Calculations on the Cᵢ–Cᵢ complex in diamond (carbon) (charge -1, spin 1/2, about C1 symmetry, nucleus: C with 3 C at 1.36 to 1.43 Å, part of the defect, 2.21 Å from the atom with the most spin) with HSE yield a principal ¹³C hyperfine value (smallest in size) of 131 MHz, a principal ¹³C hyperfine value (middle in size) of 132 MHz, a principal ¹³C hyperfine value (largest in size) of 228 MHz and a core-polarization part of the isotropic ¹³C hyperfine coupling of -36.0 MHz.
Calculations on Y on Si's site in 4H-SiC (P63mc) (4H polytype, charge 0, spin 1/2, on the quasi-cubic site of Si, about Cs symmetry, nucleus: C with 4 Si at 1.91 to 1.95 Å and 1 Y at 2.91 Å, 3.2 Å from the atom with the most spin) with HSE yield a principal ¹³C hyperfine value (smallest in size) of -1.24 MHz, a principal ¹³C hyperfine value (middle in size) of -1.48 MHz, a principal ¹³C hyperfine value (largest in size) of 7.85 MHz and a core-polarization part of the isotropic ¹³C hyperfine coupling of -3.50 MHz.